Computed values

fcc Fe (No. 225) by r2SCAN => calculated density 7.65 g cm⁻³, energy above the convex hull of competing phases 101 meV per atom, density of states at the Fermi energy 0.76 per eV per atom [experiment: density 7.65 g/cm³ (γ, fcc, high-temperature phase)]